When NaCl-type BaO is calculated with r2SCAN, the Fröhlich αe is 2.92, the binding energy of the large electron polaron is 152.3 meV, the Fröhlich αh is 4.78, the hole Fröhlich polaron binding energy E_pol is 257.4 meV, the electronic dielectric constant used for the polaron calculation is 3.88 and the total (electronic + ionic) dielectric constant used for polaron modeling is 59.3. We ran r2SCAN on MgSnP2 (Pmc21, #26) and found that its ρ_calc is 3.40 g/cc, its E_hull (compound itself excluded from the hull) is 12 meV atom⁻¹ and its atomisation energy per atom is 3.34 eV per atom. We ran r2SCAN+rVV10 on BeP2O6 (C2221, #20) and found that its calculated band gap is 6.81 eV. We ran r2SCAN+rVV10 on Ca2La3Ge3 (P63/mcm, #193) and found that its max. atomic moment is 0.08 Bohr magnetons, its μ0M is 0.05 T, its abs((N_↑ − N_↓)/(N_↑ + N_↓)) at EF is 45 % and its ferromagnetic stabilization energy relative to the lowest competing magnetic order is 33 meV per magnetic atom.